## Cu2SnSTe2 (Imm2)
DFT (LDA) results
remark: doubtful: it includes the strain energy of another functional's geometry
formation enthalpy: -0.18 eV atom⁻¹

## CsAg2I2Br (Cmcm)
DFT-PBEsol results
mean atomic volume: 37.3 Å³/atom

## Ag1 Au1 (Pmma, no. 51), 1/1 superlattice
DFT (LDA) results
mean atomic volume: 16.5 Å³/atom

## K6 O1 S2 (P3̄m1, no. 164)
DFT-r2SCAN results
calculated VBM–CBM gap: 2.38 eV

## Ge2 Hf6 N1 (P3̄1m, no. 162)
DFT-r2SCAN results
mean atomic volume: 19.6 Å³/atom

## Ta1 Ti1 (P3̄m1, no. 164), 4/4 superlattice
vdW-DF3-opt1 results
average DOS within approximately ±0.4 eV of the Fermi level: 1.350 states/eV per atom

## Mg1 Pb2 S4 Sn1 (C2/m, no. 12)
MACE-MPA-0 (machine-learned potential) results
bulk elastic modulus: 48 GPa

## F1 I2 La1, 2D form, bilayer, parallel stacking, I over La
r2SCAN+D3(BJ) results
calculated VBM–CBM gap: 3.08 eV